Computed values

crystal; case; theory; energy of substitution [eV]
WS2; vanadium atom occupying a tungsten lattice site in a sheet, site fraction 1/12; PET-OMat-S (machine-learned potential); -0.4